crystal & case & method & remark & result \\
\hline
decomposition of N2H4* to NH2NH* + H* over Rh(111) in the presence of coadsorbed cyclopentadienyl (Cp) at 1.9 nm⁻² & 1.57 nm² of surface per periodic cell & RPBE//rev-vdW-DF2 & not checked against measurements & reaction energy with each species adsorbed separately -0.05 eV \\
GaN(0001) with Cl:Ga(top) = 3:4 & ligand transfer Cl* + HCOOH → HCOO* + HCl, which hands HCOO to a top Ga atom (originally bonded to 3 N and 2 Cl), simulation cell with a 1.05 nm² cross-section parallel to the surface & ωB97M-V//r²SCAN+rVV10 & not checked against measurements; other bonds change too; the polar slab has an unscreened field; the product has a lower form & E_rxn, isolated reactants to isolated products 0.43 eV \\
cleavage of SiH2I2* into SiHI2* and H* on the (100) face of Co/Si-terminated CoSi predosed with 1.3 iPr-amd per square nanometre & 1.56 nm² cell, iPr-amd: N,N'-diisopropylacetamidinate & RPBE//rev-vdW-DF2 & not checked against measurements; a bond is so stretched that an adsorbate may be little more than its pieces & reaction energy with each species adsorbed separately -0.37 eV \\
amorphous Si44O66 cell representing SiOₓ at x = 1.5 & reaction Si-O + HCl → Si-Cl + H-O of one molecule with one Si-O bond, one bond selected for low E_product, r = 1.63 Å, θ(Si–O–Si) = 153°, nearest neighbors of attacked Si: 4 O, of leaving O: 2 Si & PBE0-D3(BJ) on r²SCAN+rVV10 geometries & the same calculation in r2SCAN+rVV10 missed its lab check on reaction energies; the glass is a bond-switching model & Δ_rE relative to the infinitely separated molecule and glass, negative if exoergic -0.21 eV \\
the reaction HCOOH* → HCOO* + H* on Ru(10-15) precovered with 1.2 dmpd per nm² & 1.69 nm² cell, dmpd: 2,4-dimethylpentadienyl & rev-vdW-DF2 & not checked against measurements & reaction energy with each species adsorbed separately -1.26 eV \\
reaction Si2H6* → 2 SiH3* on Si-terminated tetragonal WSi2(112) precovered with 4.8 CH3 per nm² & 1.24 nm² of surface per periodic cell & RPBE//rev-vdW-DF2 & not checked against measurements & reaction energy with each species adsorbed separately 1.10 eV \\
hydroxylated α-cristobalite SiO2(101) (single silanols, 4.9 OH/nm²) & reaction O-SiH2(NHtBu)* + O → O-SiH(NHtBu)* + OH (hydrogen abstraction by a radical; following O-H* + SiH2(NHtBu)2 → O-SiH2(NHtBu)* + tBuNH2; the grafted Si is bonded to one O of the surface), calculated in a cell of 1.63 square nanometers & RPBE//r²SCAN+rVV10 & not checked against measurements & E(separated products) − E(separated reactants) -0.80 eV; ΔE (separated reactants → adsorbed products, before desorption) -0.89 eV; desorption energy E_des of the gaseous product 0.09 eV \\
hydroxylated m-HfO2(-111) with 2.3 terminal and 2.3 bridging OH groups per nm² & reaction O-Hf(NMe2)3* + O → O-HfO(NMe2)2* + NMe2 (ligand's substitution by a radical; following O-H* + Hf(NMe2)4 → O-Hf(NMe2)3* + HNMe2; the grafted Hf is bonded to two O of the surface), cell cross-section 1.31 nm² parallel to the surface & rev-vdW-DF2//r²SCAN+rVV10 & not checked against measurements & energy of reaction between isolated reactants and isolated products -1.18 eV \\